Simulation summary

DFT (PBEsol) predicts that ZrMoN₂ in P-6m2 has a formation energy of -1.12 eV per atom.
SevenNet-l3i5 (machine-learned potential) gives Co2PtNi3Si6 in Pm a formation energy of -0.48 eV per atom.
DFT (PBE) predicts that MoAg in P21/m (remark: doubtful: it includes the strain energy of another functional's geometry) has a formation energy of 0.44 eV per atom.
PET-OMat-S+D3(BJ) (machine-learned potential) gives an atomically thin sheet of W₂MoS₄Se₂ in Cm (1L) a formation energy of -0.75 eV per atom.
DFT (PBE) gives ZrTiSi2 in Pmn21 a formation energy of -0.84 eV per atom.
DFT (PBEsol) predicts that PdNiGe2 in P21/m has a formation energy of -0.43 eV per atom.
PET-OMAD-S (machine-learned potential) predicts that Y2ScInAl8N12 in Cm has a formation energy of -1.40 eV per atom.
DFT (r2SCAN) predicts that ThSi2-type BaGe₂ (remark: doubtful: it includes the strain energy of another functional's geometry) has a formation energy of -0.56 eV per atom.